Simulation summary

[r2SCAN+rVV10] FrPbF₃ (011̄2) in R3m: surface formation energy = 0.2 J/m2